{"compound": "N2H4(a) → NH2NH(a) + H(a) on Rh(211) precovered with 1.7 hexafluoroacetylacetonato ligands/nm²", "system": "1.78 nm² cell, hfac: hexafluoroacetylacetonate", "method": "optB88-vdW//rev-vdW-DF2", "remark": "not checked against measurements; the layer rearranges into a higher form than its reference, and a lower one may exist; the layer has a lower arrangement that the search missed; the search may have missed a lower arrangement of the layer", "energy change of the surface reaction, each species adsorbed on its own [eV]": 0.21}
{"compound": "dissociation of adsorbed CH3C(O)CHCHCHCH into adsorbed CH2C(O)CHCHCHCH and H on Pt(111)", "method": "optB88-vdW//rev-vdW-DF2", "remark": "not checked against measurements", "energy change of the surface reaction, each species adsorbed on its own [eV]": 0.01}
{"compound": "CH3OH* → CH3* + OH* step on acac-precovered Ir(111) (1.9 acac nm⁻²)", "system": "1.61 nm² cell, acac: acetylacetonate", "method": "r2SCAN+rVV10//rev-vdW-DF2", "remark": "not checked against measurements", "energy change of the surface reaction, each species adsorbed on its own [eV]": -0.13}
{"compound": "CH3CH2OH(a) → CH3CH2O(a) + H(a) on Ru(0001) precovered with 1.3 1,5-COD/nm²", "system": "1.59 nm² cell, cod: 1,5-cyclooctadiene", "method": "r2SCAN+rVV10//rev-vdW-DF2", "remark": "not checked against measurements", "energy change of the surface reaction, each species adsorbed on its own [eV]": -0.83}
{"compound": "a-SiO2 with 4.1 OH/nm²", "system": "etch step (*O)3SiF + HF(g) + NH3(g) → (*O)2SiF2 + *OH + NH3(g) (HF breaking the Si-O back bond, with NH3 as the proton's relay), at a site where one Si atom starts bonded to F at 1.59, O at 1.60, O at 1.63, O at 1.63 Å, 1.45 nm² cell", "method": "ωB97M-V//r2SCAN+rVV10 with a CCSD(T) cluster correction", "remark": "not checked against measurements; one patch of a glass that a learned potential made; one site of one small amorphous model; the reference surface relaxed to a lower form; the surface is metastable, as it has a lower form", "overall reaction energy, separated reactants to separated products [eV]": -1.01, "reaction energy from the separated reactants to the adsorbed products, before desorption [eV]": -1.68}
{"compound": "CHCHCCHCHCHC* dissociation to CHCCHCHCHC* and CH* on the mixed Ni/Si termination of NiSi(010) (b < a < c setting)", "method": "rev-vdW-DF2", "remark": "not checked against measurements; the surface itself rearranges", "energy change of the surface reaction, each species adsorbed on its own [eV]": 0.41}
{"compound": "Ta(CH3O)4(NH2)* → Ta(CH3O)3(NH2)* + CH3O* on the N-terminated ε-TaN(10-11) surface", "method": "RPBE//rev-vdW-DF2", "remark": "this method puts whole depositions too far uphill; a bond is so stretched that an adsorbate may be little more than its pieces", "energy change of the surface reaction, each species adsorbed on its own [eV]": -1.51}
{"compound": "fluorine-passivated α-Al2O3(0001) with 15.3 fluorine atoms per nm²", "system": "ligand transfer F* + Ga(NMe2)3 → NMe2* + GaF(NMe2)2, which hands NMe2 to a top Al atom (originally bonded to 3 O and 3 F), 1.37 nm² cell", "method": "rev-vdW-DF2//r2SCAN+rVV10", "remark": "not checked against measurements; a surface atom is also pulled from its site; the product has a lower form", "overall reaction energy, separated reactants to separated products [eV]": 2.42}
{"compound": "reaction MoH2Cp2* + H* → MoH2(Cp)* + CpH* on Mo(111)", "method": "r2SCAN+rVV10//rev-vdW-DF2", "remark": "this method puts whole depositions too far uphill; an adsorbate's ring lies on the surface, and has nearly left its metal", "energy change of the surface reaction, each species adsorbed on its own [eV]": 0.19}
{"compound": "adsorbate-free GaN(10-10)", "system": "etch step *GaBr + HBr(g) → *GaBr-Br + H (on 1 N), where Br is shared with Ga (HBr splitting its H-Br bond; once the site has reacted with 1 HBr), 0.99 nm² cell", "method": "r2SCAN+rVV10", "remark": "not checked against measurements; other bonds change too; the product isn't quite the equation's", "reaction energy from separated reactants to product [eV]": -2.76}
{"compound": "hydroxyl-covered β-Ga2O3(010) surface bearing 5.8 terminal and 5.8 bridging OH groups nm⁻²", "system": "reaction O-H* + GaMe2(OiPr) → O-GaMe(OiPr)* + CH4 (first ligand exchange), 1.37 nm² cell", "method": "ωB97M-V//r2SCAN+rVV10", "remark": "not checked against measurements; other bonds change too", "reaction energy from separated reactants to adsorbed products, before desorption [eV]": -2.62}
{"compound": "Si(110) surface with all other surface sites capped by H", "system": "reaction I* + H* → HI(g) (recombinative desorption) at two top atoms that face each other across a trough (Si-I and Si-H), 1.25 nm² cell", "method": "r2SCAN+rVV10", "remark": "not checked against measurements", "reaction energy including product desorption [eV]": 3.17}